Computed values

According to GGA-PBE, ordered Hf0.25Zr0.75O2 (C2/m) has a lattice constant a of 11.98 Å, a lattice constant b of 3.611 Å, a lattice constant c of 6.254 Å, a density of 7.234 g/cm³, a mean distance to the nearest neighbour of 2.203 Å and a β of the conventional cell of 100.0 °.

At the PBE+D3(BJ) level, NbNiS4 (P-6m2) ((0001) biaxial strain, ε = +1.2%) shows a lattice constant a of 3.408 Å, a lattice constant c of 10.73 Å, a density of 4.303 g/cm³, a mean distance to the nearest neighbour of 2.345 Å, a shortest distance from Ni to its first shell of neighbours of 2.249 Å and a longest distance from Ni to its first shell of neighbours of 2.249 Å.

According to r²SCAN, GaAl2B3N6 (P3m1) has a lattice constant a of 2.861 Å, a lattice constant c of 14.10 Å, a density of 3.990 g/cm³ and a mean distance to the nearest neighbour of 1.658 Å.

According to GGA-PBE, Zn2Fe4DySi4 (I-42m) has a lattice constant a of 6.434 Å and a lattice constant c of 7.891 Å.

According to r²SCAN, VTiO4 (Pnc2) ([001] axis strained uniaxially by -1%) has a lattice constant a of 4.856 Å, a lattice constant b of 4.523 Å, a lattice constant c of 5.422 Å, a density of 4.540 g/cm³, a mean distance to the nearest neighbour of 1.874 Å and a shortest distance from V to its first shell of neighbours of 1.877 Å.

According to r²SCAN, Pb6S5Se (C2/m) (at 1 GPa) has a lattice constant a of 18.42 Å, a lattice constant b of 4.225 Å, a lattice constant c of 8.452 Å, a density of 7.691 g/cm³, a mean distance to the nearest neighbour of 2.961 Å and a shortest distance from Pb to its first shell of neighbours of 2.945 Å.

At the LDA level, Hf2CN (R-3m) ([0001] axis strained uniaxially by +3%) shows a lattice constant a of 3.180 Å, a lattice constant c of 16.15 Å, a density of 13.49 g/cm³, a mean distance to the nearest neighbour of 2.270 Å, a shortest distance from C to its first shell of neighbours of 2.263 Å and a longest distance from C to its first shell of neighbours of 2.263 Å.

According to GGA-PBE, MoSi7C8 (R3m) (4 GPa) has a lattice constant a of 3.082 Å, a lattice constant c of 61.88 Å, a density of 3.802 g/cm³, a mean distance to the nearest neighbour of 1.892 Å, a shortest distance from Si to its first shell of neighbours of 1.880 Å and a longest distance from Si to its first shell of neighbours of 1.904 Å.

According to r²SCAN, Sn2Cu2La (P4/nmm) ([001] axis strained uniaxially by +3%) has a lattice constant a of 4.448 Å, a lattice constant c of 10.96 Å, a density of 7.710 g/cm³, a mean distance to the nearest neighbour of 2.773 Å, a shortest distance from La to its first shell of neighbours of 3.381 Å and a longest distance from La to its first shell of neighbours of 3.620 Å. In experiments on unstrained Sn2Cu2La (CaBe2Ge2 type, P4/nmm), a = 4.485, c = 10.523 Å.

According to PBE+D3(BJ), CdSn5O6 (Pmm2) (-4.5% biaxial strain in the (001) plane) has a lattice constant a of 3.674 Å, a lattice constant b of 10.92 Å, a lattice constant c of 4.774 Å, a density of 6.953 g/cm³, a mean distance to the nearest neighbour of 2.151 Å and a shortest distance from O to its first shell of neighbours of 2.109 Å.

According to GGA-PBE, ordered Sn0.125Ge0.875 (Pmm2) ((001) biaxial strain, ε = +0.8%) has a lattice constant a of 4.179 Å, a lattice constant b of 13.75 Å, a lattice constant c of 7.156 Å, a density of 5.067 g/cm³, a mean distance to the nearest neighbour of 2.528 Å and a shortest distance from Sn to its first shell of neighbours of 2.618 Å.

At the GGA-PBE level, ordered Sn0.25Si0.25Ge0.5 (C2/m) ((001) biaxial strain, ε = +2%) shows a lattice constant a of 14.16 Å, a lattice constant b of 4.244 Å, a lattice constant c of 7.155 Å, a density of 4.591 g/cm³, a mean distance to the nearest neighbour of 2.507 Å and a shortest distance from Ge to its first shell of neighbours of 2.430 Å.

At the GGA-PBEsol level, MoTiH (Cm) shows a lattice constant a of 4.741 Å, a lattice constant b of 3.087 Å, a lattice constant c of 4.563 Å, a density of 7.254 g/cm³, a mean distance to the nearest neighbour of 1.855 Å and a β of the conventional cell of 96.89 °.

At the r²SCAN level, CoCuSr4N4 (C2/m) shows a lattice constant a of 13.11 Å, a lattice constant b of 3.833 Å, a lattice constant c of 7.605 Å, a density of 4.814 g/cm³, a mean distance to the nearest neighbour of 2.086 Å and a β of the conventional cell of 107.3 °.

According to GGA-PBEsol, Ti3MoAl8 (Imm2) (-3% uniaxial strain along [100]) has a lattice constant a of 3.792 Å, a lattice constant b of 3.969 Å, a lattice constant c of 24.27 Å, a density of 4.141 g/cm³, a mean distance to the nearest neighbour of 2.669 Å and a shortest distance from Al to its first shell of neighbours of 2.614 Å.

According to GGA-PBEsol, SnPb2Se2Te (Imm2) has a lattice constant a of 4.354 Å, a lattice constant b of 6.197 Å, a lattice constant c of 13.08 Å, a density of 7.702 g/cm³ and a mean distance to the nearest neighbour of 3.029 Å.